Relaxed structures from a DFT study of the reaction Zn-O + H2 → Zn-H + H-O of one molecule with one Zn-O bond in amorphous InGaZnO4

They can include metastable forms, forms that only their symmetry keeps from distorting, and reference structures, such as a clean host or a free molecule. Many lattices were held, and may come from another functional. Learned potentials proposed many of the starting structures, and made any amorphous part.

A cell of the film with the gas or its products, at a minimum along the reaction's path (15 Ga, 2 H, 15 In, 60 O and 15 Zn atoms), relaxed in r2SCAN+rVV10:
107
Lattice="10.9419 -0.1545 -0.3054 -0.1543 10.8275 0.1585 -0.3011 0.157 10.7519" pbc="T T T"
Zn 6.886 0.808 -0.063
O 7.401 9.776 0.017
In 5.37 5.46 0.131
O 1.687 9.287 0.432
O 0.291 3.638 0.596
Zn 5.568 8.641 0.627
O 1.657 6.101 0.948
O 8.757 7.227 1.022
Ga 2.881 10.784 0.956
In 10.13 1.218 1.106
O 2.981 1.943 1.222
O 4.316 7.069 1.165
O 4.608 10.268 1.287
O 6.327 1.825 1.457
Ga 4.723 2.765 1.465
Ga 8.367 9.039 1.473
O 9.91 10.021 1.517
O 9.144 3.106 1.688
O 4.862 4.533 2.165
In 0.562 8.895 2.336
O 6.741 8.927 2.435
In 0.151 4.159 2.616
In 3.085 6.03 2.581
O 2.057 10.504 2.739
In 5.873 0.035 2.809
Zn 7.749 2.488 2.794
Ga 8.907 6.572 2.795
In 2.396 1.699 3.208
O 0.283 2.036 3.156
O 1.978 7.679 3.257
O 9.775 8.149 3.301
O 7.804 0.6 3.444
O 4.522 1.68 3.401
O 2.142 4.253 3.412
O 10.093 5.361 3.437
O 7.177 6.312 3.36
Ga 5.824 4.998 3.716
Ga 6.178 7.895 3.882
O 4.742 6.621 4.026
Zn 2.914 9.158 4.049
O 6.889 3.554 4.109
O 4.807 9.409 4.385
Zn 10.389 8.87 5.004
In 5.506 2.351 5.111
O 2.128 1.89 5.237
In -0.137 1.979 5.243
O 4.592 4.277 5.209
Ga 8.238 0.431 5.308
O 8.841 2.255 5.445
Zn 10.313 5.634 5.363
O 9.856 10.664 5.356
O 1.52 9.419 5.467
In 2.466 4.022 5.553
O 6.947 8.216 5.551
O 6.334 0.471 5.69
O 0.32 4.058 5.947
Zn 4.207 6.591 5.859
O 8.448 5.343 6.144
O 10.584 7.34 6.283
Ga 5.156 9.648 6.273
O 2.438 5.955 6.448
In 2.061 0.217 6.573
Ga 8.238 3.571 6.566
Ga 7.403 6.794 6.638
O 3.884 8.227 6.875
O 4.082 0.15 6.958
O 6.515 3.011 7.015
In 1.715 7.909 7.066
O 5.713 6.234 7.247
O 0.693 1.694 7.327
Zn 5.197 4.4 7.271
O 8.235 0.279 7.439
O 3.508 3.506 7.549
Zn 6.521 1.114 7.635
H 0.096 1.027 7.793
Zn 0.17 3.591 7.823
O 5.962 9.271 7.946
H 10.377 0.019 8.074
O 9.274 3.22 8.138
Zn 2.668 5.19 8.313
O 8.136 7.331 8.26
Zn 10.148 7.305 8.302
O 1.444 9.688 8.306
Ga 4.988 7.704 8.524
Zn 9.42 1.281 8.68
In 7.86 9.407 8.842
O 1.084 6.866 9.001
Ga 3.926 10.608 8.961
O 5.411 1.099 9.149
Zn 3.928 2.478 9.13
O 1.329 4.125 9.227
O 3.82 6.349 9.256
O 9.818 8.877 9.478
O 2.807 0.846 9.702
O 3.968 8.958 9.684
O 9.601 5.683 9.751
Ga 0.315 10.212 9.76
Ga 7.899 6.614 10.105
O 6.156 7.426 10.098
O 8.378 1.686 10.259
In 8.702 3.768 10.3
Ga 0.459 5.42 10.34
O 7.041 4.974 10.393
O 0.172 1.102 10.475
Zn 1.447 2.593 10.483
O 4.283 3.706 10.511
In 2.451 7.69 10.48

A cell of the film after the reaction (15 Ga, 2 H, 15 In, 60 O and 15 Zn atoms), relaxed in r2SCAN+rVV10:
107
Lattice="10.9419 -0.1545 -0.3054 -0.1543 10.8275 0.1585 -0.3011 0.157 10.7519" pbc="T T T"
Zn 6.974 0.864 -0.078
O 7.366 9.803 -0.008
In 5.384 5.467 0.137
O 0.921 0.747 0.16
O 1.673 9.153 0.461
O 0.275 3.588 0.564
Zn 5.499 8.665 0.626
Ga 2.878 0.003 0.767
O 1.685 5.999 0.958
O 8.75 7.25 1.023
In 10.217 1.196 1.098
O 3.024 2.003 1.239
O 4.319 7.055 1.176
O 4.489 10.284 1.26
O 6.343 1.829 1.438
Ga 4.745 2.777 1.433
Ga 8.315 9.055 1.438
O 9.862 10.006 1.536
O 9.159 3.059 1.685
O 4.898 4.528 2.16
In 0.541 8.888 2.359
O 6.692 8.927 2.4
In 0.172 4.152 2.595
In 3.091 6.022 2.603
In 5.813 0.028 2.752
Zn 7.759 2.467 2.799
Ga 8.909 6.586 2.793
O 2.023 10.495 2.771
In 2.411 1.69 3.214
O 0.306 2.048 3.171
O 1.963 7.656 3.277
O 9.809 8.122 3.343
O 7.757 0.573 3.407
O 4.53 1.676 3.396
O 2.15 4.248 3.422
O 10.075 5.337 3.403
O 7.175 6.336 3.355
Ga 5.845 5.002 3.714
Ga 6.152 7.907 3.869
O 4.743 6.611 4.028
O 6.925 3.563 4.132
Zn 2.886 9.159 4.052
O 4.785 9.397 4.366
Zn 10.426 8.869 5.029
In 5.497 2.349 5.086
Ga 8.221 0.397 5.245
In -0.126 1.95 5.247
O 4.594 4.277 5.193
O 2.137 1.871 5.257
Zn 10.329 5.65 5.32
O 9.845 10.653 5.312
O 8.843 2.222 5.428
O 1.539 9.43 5.512
O 6.311 0.457 5.646
In 2.462 4.008 5.557
O 6.901 8.243 5.553
O 0.308 4.055 5.92
Zn 4.191 6.579 5.855
O 8.428 5.39 6.054
O 10.595 7.325 6.29
Ga 5.152 9.625 6.253
Ga 8.189 3.615 6.421
O 2.43 5.943 6.458
In 2.076 0.225 6.646
Ga 7.394 6.814 6.624
O 3.879 8.211 6.877
O 4.102 0.129 6.983
O 6.51 3 6.97
In 1.717 7.91 7.09
O 5.715 6.232 7.244
O 8.216 0.207 7.346
O 0.684 1.712 7.343
Zn 5.202 4.397 7.254
O 3.518 3.5 7.535
Zn 6.486 1.081 7.55
Zn 0.126 3.629 7.795
H 0.149 1.124 7.943
O 5.939 9.28 7.955
O 9.201 3.324 8.053
Zn 2.676 5.167 8.314
O 8.139 7.323 8.252
Zn 10.152 7.328 8.302
O 1.309 9.692 8.312
Zn 9.2 1.416 8.441
H 10.426 0.367 8.547
Ga 4.977 7.692 8.523
In 7.839 9.402 8.835
O 1.073 6.847 9.013
Ga 4.028 10.605 8.998
O 5.493 1.12 9.14
Zn 3.954 2.468 9.113
O 1.313 4.101 9.204
O 3.818 6.332 9.26
O 9.786 8.905 9.459
O 2.864 0.852 9.632
O 3.943 8.933 9.666
O 9.604 5.688 9.781
Ga 0.309 10.188 9.853
Ga 7.9 6.619 10.109
O 6.156 7.434 10.095
O 8.5 1.675 10.221
In 8.711 3.771 10.32
Ga 0.458 5.4 10.326
O 7.056 4.979 10.422
Zn 1.492 2.616 10.488
O 4.325 3.714 10.476
In 2.453 7.639 10.5

A cell of the film after the reaction (15 Ga, 2 H, 15 In, 60 O and 15 Zn atoms), relaxed in r2SCAN+rVV10:
107
Lattice="11.1948 -0.2622 -0.1347 -0.2633 10.8024 -0.077 -0.1299 -0.0784 10.6733" pbc="T T T"
O -0.177 9.952 0.014
O 5.125 0.565 0.064
O 10.228 1.792 0.172
O 3.878 3.022 0.231
O 9.501 7.528 0.183
O 7.827 10.179 0.169
O 7.148 2.746 0.298
O 3.779 6.327 0.314
Ga 0.11 7.294 0.565
Ga 3.19 8.094 0.618
Ga 9.403 9.311 0.648
Zn 8.402 1.244 0.719
Zn 6.296 9.07 0.722
Ga 5.56 6.135 0.762
Zn 8.304 6.215 0.812
Zn 0.412 0.858 1.056
Zn 3.008 4.69 1.095
In 10.466 3.796 1.159
O 1.389 3.498 1.25
In 3.558 1.052 1.419
O 1.592 7.98 1.474
O 4.609 8.771 1.571
O 6.793 7.303 1.68
O 5.55 4.645 1.795
O 8.553 4.688 1.924
O -0.159 6.075 1.952
Ga 7.134 3.487 2.051
O 9.528 9.88 2.407
O 8.434 1.871 2.567
O 2.911 10.385 2.706
O 0.819 1.177 2.904
O 2.647 4.946 2.999
O 3.368 2.335 3.194
Ga 1.514 3.116 3.225
O 10.857 3.337 3.188
Zn 10.163 1.232 3.255
In 1.543 6.787 3.254
O 6.12 2.768 3.445
Ga 4.261 9.181 3.386
Ga 6.928 7.127 3.533
Zn 9.813 5.366 3.561
Zn 1.18 10.27 3.555
In 4.61 4.223 3.655
O 8.758 7.157 3.806
Ga 9.723 8.738 3.828
O 0.353 8.619 4.095
O 3.183 7.842 4.186
O 5.824 8.366 4.313
O 5.17 -0.115 4.45
O 6.155 5.714 4.427
Ga 3.857 1.127 4.561
In 7.772 2.227 4.603
O 0.398 5.978 4.834
O 8.806 4.231 4.858
O 9.834 1.533 5.177
O 1.371 3.035 5.217
O 2.335 0.137 5.327
Zn 10.527 3.342 5.332
O 3.743 4.847 5.436
O 9.376 9.575 5.431
In 4.307 6.925 5.767
Zn 0.46 7.681 5.913
In 6.04 9.752 5.947
O 7.564 0.592 5.954
In 7.412 5.208 6.05
O 4.048 2.046 6.149
In 1.702 4.896 6.138
O 6.664 3.179 6.232
Ga 2.563 9.739 6.561
Ga 9.501 0.423 6.658
In 2.018 1.786 6.803
O 2.326 6.738 6.836
O 10.03 7.003 6.767
Ga 8.955 8.435 6.839
O 4.2 8.926 6.807
In 4.755 3.839 7.032
O 7.138 8.163 6.952
O 5.47 5.858 7.201
O -0.141 4.26 7.319
O 1.027 9.011 7.321
Ga 6.933 1.744 7.451
O 0.219 1.172 7.804
O 2.739 3.717 7.825
O 8.729 1.79 7.933
O 8.063 5.427 7.974
O 9.115 9.875 8.021
O 6.224 0.117 8.082
O 2.932 0.221 8.068
In 10.131 5.579 8.265
Zn 6.481 6.91 8.494
Zn 1.874 7.464 8.507
O 5.896 2.935 8.646
H 2.374 4.172 8.601
In 10.434 2.501 8.805
Zn 7.365 9.787 8.849
In 4.328 9.983 8.954
In 0.78 10.355 8.981
H 0.944 3.601 9.402
Zn 7.539 4.11 9.423
O 5.859 8.543 9.5
O 0.507 6.628 9.575
O 2.698 8.804 9.671
O 9.559 4.218 9.864
O 6.682 5.751 10.14
Zn 1.906 2.664 10.215
Ga 5.341 2.258 10.262
O 1.916 0.817 10.62

A cell of the film after the reaction (15 Ga, 2 H, 15 In, 60 O and 15 Zn atoms), relaxed in r2SCAN+rVV10:
107
Lattice="10.7623 0.0658 0.0979 0.0632 10.8061 0.1781 0.0955 0.1814 10.9394" pbc="T T T"
In 1.624 4.71 0.113
In 9.912 1.936 0.217
O 7.698 8.404 0.347
O 2.841 10.584 0.323
O 3.492 2.355 0.482
In 6.493 4.614 0.61
O 8.502 0.403 0.701
O 6.3 2.548 0.774
O 0.258 6.231 0.971
O 0.089 8.902 0.968
Ga 4.088 0.714 1.07
In 3.807 6.859 1.089
Ga 9.506 5.197 1.226
O 10.519 3.611 1.384
O 5.7 10.641 1.539
O 0.112 0.836 1.834
O 2.908 4.93 1.756
O 5.825 6.281 1.865
Zn 7.397 7.487 1.994
In 1.641 10.077 1.993
O 2.643 8.18 2.251
Zn 3.363 2.989 2.393
O 7.853 3.991 2.409
Ga 6.735 2.478 2.557
O 8.91 6.373 2.617
O 3.209 0.875 2.691
Zn 10.7 7.531 2.706
In 9.1 10.632 2.839
O 7.531 9.047 3.215
In 10.712 2.539 3.313
O 5.173 3.273 3.31
Zn 6.049 10.283 3.443
O 7.284 1.019 3.514
Zn 5.362 5.374 3.486
O 1.834 3.137 3.684
Zn 2.098 5.105 3.652
Ga 8.411 5.106 3.915
O 10.001 8.999 3.992
O 0.965 6.62 4.128
O 3.766 5.998 4.225
Zn 2.712 7.927 4.157
O 1.685 9.948 4.258
Ga 3.173 0.129 4.377
O 9.897 0.906 4.42
O 9.817 4.078 4.468
O 4.623 9.739 4.51
O 6.786 5.014 4.841
Ga 8.206 8.531 4.903
Zn 5.696 3.324 5.186
O 8.884 6.769 5.313
Ga 10.829 10.118 5.402
Zn 8.134 1.069 5.455
Zn 2.115 2.687 5.622
H 2.459 4.375 5.648
O 6.497 7.961 5.621
O 3.406 1.29 5.727
Ga 10.719 6.789 5.765
O 3.372 7.985 5.975
Zn 3.926 6.023 6.114
O 8.705 9.88 6.137
Ga 5.011 8.955 6.216
O 6.667 2.16 6.295
H 3.544 3.861 6.304
Zn 9.915 3.893 6.375
In 7.156 6.234 6.591
O 0.513 8.229 6.568
O 4.426 3.582 6.694
O 9.047 2.203 6.842
O 6.007 10.39 6.884
O 0.589 10.705 6.981
O 0.877 2.964 7.087
O 10.672 5.567 7.135
In 4.951 1.325 7.3
O 5.314 5.989 7.544
O 8.169 4.742 7.67
O 2.676 5.699 7.661
Ga 7.649 2.954 7.901
In 2.489 7.727 7.887
In 7.65 9.733 8.02
In 10.478 1.443 8.125
Ga 1.301 4.503 8.072
O 4.4 8.673 8.19
Ga 10.851 9.295 8.234
O 7.602 7.581 8.355
O 3.591 0.903 8.744
In 4.537 4.349 8.728
O 6.008 2.792 8.832
In 9.331 6.015 8.98
O 9.475 10.33 9.005
In 5.674 7.339 9.211
O 1.676 9.129 9.21
O 2.627 3.703 9.353
O 10.336 7.785 9.416
O 8.736 2.395 9.462
O 0.208 4.731 9.571
Zn 3.581 9.865 9.609
O 6.614 10.708 9.638
O 0.784 1.517 9.808
Ga 2.591 1.848 9.948
Zn 7.087 1.592 10.302
O 5.132 5.61 10.316
O 2.501 6.854 10.376
Ga 0.91 7.836 10.65
O 8.379 5.501 10.802
O 4.922 8.53 10.822
Zn 9.341 9.698 10.885
Ga 6.351 9.685 11.144

A cell of the film with the gas or its products, at a minimum along the reaction's path (15 Ga, 2 H, 15 In, 60 O and 15 Zn atoms), relaxed in r2SCAN+rVV10:
107
Lattice="11.1948 -0.2622 -0.1347 -0.2633 10.8024 -0.077 -0.1299 -0.0784 10.6733" pbc="T T T"
O 1.076 4.002 0.031
O 5.041 0.625 0.086
O -0.155 10.041 0.149
O 10.165 1.879 0.237
O 7.799 10.254 0.241
O 7.106 2.812 0.39
O 3.857 3.096 0.361
O 3.696 6.386 0.378
O 9.439 7.65 0.363
Ga 0.056 7.447 0.679
Ga 3.133 8.153 0.679
Zn 8.35 1.328 0.785
Ga 5.462 6.166 0.83
Zn 8.21 6.295 0.834
Zn 6.279 9.097 0.753
Ga 9.392 9.447 0.756
Zn 2.677 4.772 0.864
Zn 0.411 1.042 1.041
In 10.459 3.922 1.099
In 3.422 1.12 1.381
O 1.569 8.028 1.596
O 4.577 8.826 1.588
O 6.716 7.345 1.739
O 5.562 4.717 1.895
O 8.546 4.764 1.942
O 10.996 5.888 1.891
Ga 7.13 3.558 2.138
O 9.537 10.001 2.523
O 8.423 1.942 2.645
O 2.914 10.458 2.745
O 2.458 4.772 2.819
O 0.861 1.216 2.912
O 10.948 3.31 3.042
O 3.328 2.347 3.236
Zn 10.163 1.28 3.31
In 1.505 6.699 3.326
Ga 4.245 9.171 3.403
O 6.096 2.821 3.514
Ga 1.535 3.089 3.464
Zn 9.723 5.505 3.543
Zn 1.162 10.233 3.542
In 4.517 4.225 3.638
Ga 6.867 7.143 3.583
O 8.698 7.254 3.851
Ga 9.702 8.809 3.911
O 3.165 7.775 4.141
O 0.316 8.596 4.149
O 5.197 -0.125 4.434
O 5.752 8.347 4.393
Ga 3.841 1.064 4.526
O 6.102 5.726 4.483
In 7.741 2.263 4.667
O 8.79 4.332 4.836
O 0.402 5.87 4.94
O 2.3 0.117 5.339
O 9.824 1.658 5.261
O 1.29 3.097 5.341
Zn 10.541 3.507 5.285
O 3.629 4.857 5.426
O 9.395 9.653 5.514
In 4.277 6.931 5.783
O 7.569 0.636 6.025
Zn 0.445 7.641 5.96
In 6.008 9.797 5.988
O 4.062 2.018 6.086
In 7.351 5.252 6.105
O 6.649 3.209 6.322
In 1.704 4.881 6.478
Ga 2.505 9.737 6.609
Ga 9.507 0.484 6.746
O 9.978 6.999 6.749
In 2.043 1.779 6.818
O 4.153 8.942 6.815
H 9.114 3.87 6.936
O 2.296 6.804 6.911
Ga 8.94 8.464 6.882
O 7.114 8.237 6.971
In 4.663 3.803 7.061
O 5.378 5.845 7.244
H 8.723 3.326 7.263
O 0.952 9.051 7.368
Ga 6.916 1.756 7.544
O -0.092 4.348 7.55
O 0.197 1.282 7.888
O 2.7 3.531 7.97
O 7.964 5.645 8.028
O 6.184 0.125 8.105
O 2.894 0.224 8.096
O 9.161 9.855 8.106
O 8.685 1.657 8.173
In 10.056 5.695 8.37
Zn 6.401 6.973 8.509
Zn 1.817 7.539 8.579
O 5.863 2.965 8.717
In 10.444 2.599 8.929
Zn 7.378 9.858 8.897
In 4.295 10.019 8.994
In 0.694 10.415 9.023
Zn 7.42 4.209 9.441
O 5.848 8.605 9.53
O 0.358 6.888 9.638
Zn 2.236 2.833 9.699
O 2.647 8.883 9.743
O 9.391 4.282 9.854
O 6.58 5.815 10.198
Ga 5.312 2.328 10.365
O 1.825 1.079 10.515

A cell of the film with the gas or its products, at a minimum along the reaction's path (15 Ga, 2 H, 15 In, 60 O and 15 Zn atoms), relaxed in r2SCAN+rVV10:
107
Lattice="11.1948 -0.2622 -0.1347 -0.2633 10.8024 -0.077 -0.1299 -0.0784 10.6733" pbc="T T T"
O 1.126 4.014 -0.012
O -0.127 10.038 0.14
O 5.025 0.543 0.16
O 10.122 1.926 0.186
O 7.827 10.209 0.194
O 3.786 6.366 0.323
O 9.5 7.631 0.261
O 7.042 2.702 0.402
O 3.826 3.055 0.356
Ga 0.126 7.47 0.649
Ga 3.217 8.126 0.649
Ga 9.419 9.41 0.729
Zn 8.361 1.254 0.8
Zn 2.742 4.763 0.823
Ga 5.558 6.134 0.762
Zn 6.284 9.11 0.753
Zn 8.315 6.298 0.861
Zn 0.374 1.071 0.969
In 10.556 3.964 1.061
In 3.351 1.097 1.36
O 1.647 8.022 1.567
O 4.62 8.782 1.632
O 6.781 7.325 1.694
O 5.59 4.674 1.825
O 8.56 4.698 1.893
O 11.008 5.932 1.875
Ga 7.135 3.514 2.153
O 9.511 9.947 2.499
O 8.398 1.898 2.632
O 0.853 1.218 2.843
O 2.468 4.79 2.781
O 2.936 10.47 2.767
O 10.942 3.327 2.993
O 3.298 2.354 3.193
Zn 10.175 1.303 3.259
In 1.54 6.723 3.288
Ga 1.521 3.111 3.445
Ga 4.269 9.163 3.421
O 6.083 2.801 3.512
Ga 6.895 7.137 3.542
Zn 1.153 10.249 3.513
In 4.506 4.213 3.584
Zn 9.821 5.393 3.581
O 8.726 7.172 3.849
Ga 9.703 8.756 3.887
O 0.332 8.607 4.102
O 3.179 7.789 4.156
O 6.094 5.698 4.375
O 5.801 8.32 4.417
O 5.208 -0.142 4.452
Ga 3.829 1.042 4.459
In 7.71 2.172 4.658
O 8.812 4.236 4.856
O 0.439 5.909 4.899
O 9.828 1.574 5.19
O 2.295 0.106 5.317
O 1.238 3.095 5.313
O 3.645 4.857 5.395
Zn 10.46 3.386 5.487
O 9.376 9.614 5.48
In 4.289 6.914 5.767
Zn 0.546 7.693 5.909
O 7.567 0.612 6.032
O 4.019 2.046 5.982
In 7.318 5.174 5.971
In 6.034 9.782 6.004
O 6.643 3.181 6.297
In 1.686 4.883 6.398
Ga 2.571 9.774 6.597
Ga 9.518 0.456 6.704
In 2.056 1.78 6.778
O 10.129 7.059 6.751
O 4.191 8.921 6.816
O 2.33 6.776 6.894
Ga 9.014 8.456 6.888
In 4.642 3.765 7.037
O 7.181 8.312 7.085
O 5.471 5.812 7.181
O 10.99 4.066 7.337
O 1.033 9.062 7.353
Ga 6.942 1.783 7.592
O 8.123 5.865 7.801
O 0.238 1.315 7.858
O 2.64 3.571 7.909
O 8.777 1.722 7.99
O 6.291 0.07 8.141
O 2.951 0.25 8.078
O 9.276 9.862 8.103
H 7.844 4.972 8.201
H 7.629 3.726 8.315
In 10.213 5.758 8.35
Zn 6.369 6.973 8.494
O 5.516 2.636 8.608
Zn 1.933 7.576 8.55
In 10.421 2.629 8.881
Zn 7.431 9.743 8.854
In 4.343 10.04 8.99
In 0.666 10.425 8.969
Zn 2.248 2.825 9.638
O 0.502 6.896 9.635
O 5.821 8.536 9.562
O 2.716 8.894 9.742
Zn 7.543 4.006 9.863
O 9.521 4.43 9.869
O 6.705 5.764 10.136
Ga 5.237 2.228 10.341
O 1.799 1.081 10.459

A cell of the film after the reaction (15 Ga, 2 H, 15 In, 60 O and 15 Zn atoms), relaxed in r2SCAN+rVV10:
107
Lattice="11.1948 -0.2622 -0.1347 -0.2633 10.8024 -0.077 -0.1299 -0.0784 10.6733" pbc="T T T"
O 5.031 0.553 0.102
O 7.824 10.191 0.136
O 10.15 1.91 0.156
O -0.126 9.981 0.16
O 7.104 2.751 0.349
O 3.839 3.033 0.33
O 3.787 6.307 0.35
O 9.445 7.6 0.295
Ga 0.09 7.455 0.637
Ga 3.217 8.078 0.625
Zn 8.374 1.258 0.741
Zn 6.328 9.034 0.736
Ga 9.399 9.387 0.724
Zn 2.715 4.71 0.826
Zn 8.28 6.212 0.826
Ga 5.518 6.078 0.92
Zn 0.364 1.031 0.983
In 10.504 3.945 1.07
In 3.365 1.062 1.34
O 1.645 7.964 1.53
O 4.639 8.744 1.585
O 6.776 7.259 1.771
O 10.998 5.905 1.861
O 5.586 4.631 1.961
O 8.565 4.706 1.986
Ga 7.16 3.472 2.125
O 9.493 9.96 2.481
O 8.432 1.883 2.591
O 2.962 10.416 2.738
O 0.878 1.161 2.848
O 2.487 4.729 2.782
O 10.969 3.274 2.972
O 3.317 2.299 3.196
Zn 10.199 1.29 3.256
In 1.541 6.653 3.258
Ga 1.544 3.081 3.443
Ga 4.291 9.097 3.387
O 6.108 2.701 3.477
Zn 1.186 10.192 3.496
Zn 9.75 5.454 3.594
Ga 6.929 7.049 3.642
In 4.547 4.115 3.682
O 8.754 7.235 3.88
Ga 9.755 8.79 3.866
O 3.208 7.706 4.105
O 0.363 8.541 4.062
O 4.976 10.62 4.315
Ga 3.843 0.975 4.444
O 5.795 8.268 4.435
In 7.76 2.212 4.636
O 6.167 5.662 4.602
O 8.781 4.293 4.923
O 0.429 5.832 4.879
O 9.854 1.684 5.174
O 2.32 0.045 5.303
O 1.273 3.095 5.315
Zn 10.505 3.505 5.411
O 3.642 4.819 5.423
O 9.667 9.768 5.44
In 4.322 6.874 5.752
Zn 0.568 7.615 5.872
O 7.652 0.599 6.001
O 4.034 1.979 5.985
In 6.044 9.806 5.954
O 6.563 3.094 6.247
In 7.37 5.08 6.283
In 1.684 4.87 6.45
Ga 2.555 9.725 6.615
Ga 9.607 0.579 6.694
In 2.057 1.741 6.742
O 10.104 7.039 6.681
Ga 9.284 8.631 6.828
O 4.208 8.91 6.797
O 2.313 6.79 6.866
O 7.414 8.575 7.004
In 4.622 3.707 7.051
O 10.959 4.152 7.348
O 5.357 5.764 7.296
O 0.981 9.051 7.341
Ga 6.971 1.74 7.524
H 7.714 7.314 7.517
O 0.239 1.392 7.825
O 2.651 3.515 7.921
H 8.021 4.062 7.911
O 7.918 6.389 7.947
O 8.773 1.762 8.023
O 6.266 0.09 8.109
O 2.916 0.218 8.079
O 9.447 9.948 8.134
In 9.994 5.805 8.353
Zn 1.825 7.553 8.538
O 5.766 2.828 8.677
Zn 6.017 6.771 8.775
Zn 7.466 9.73 8.781
In 10.442 2.71 8.885
In 0.549 10.442 8.94
In 4.335 10.011 8.969
Zn 7.446 4.011 9.483
O 5.847 8.521 9.519
Zn 2.227 2.774 9.646
O 0.366 6.908 9.587
O 2.755 8.805 9.698
O 9.405 4.438 9.88
Ga 5.288 2.243 10.35
O 6.601 5.608 10.253
O 1.783 1.04 10.459
O 0.956 3.926 10.621
